First-principles data

wurtzite MgTe, temperature: 300 | r2SCAN+rVV10 | lattice thermal conductivity in its best direction at 300 K by the Boltzmann equation in r2SCAN 15.11 W/(m K) | mean lattice thermal conductivity with one isotope of each element at 300 K by the Boltzmann equation in r2SCAN 13.98 W/(m K) | share of the heat-carrying phonons' scattering that is by four-phonon collisions at 300 K by the Boltzmann equation in r2SCAN 21.3 % | free path beyond which half of the heat is carried at 300 K by the Boltzmann equation in r2SCAN 102.5 nm | lattice thermal conductivity along a at 300 K by the Boltzmann equation in r2SCAN 12.55 W/(m K) | lattice thermal conductivity along b at 300 K by the Boltzmann equation in r2SCAN 12.55 W/(m K)
BaCaMgWN4 (space group Pca21) | DFT-r2SCAN | energy of formation -1.13 eV/atom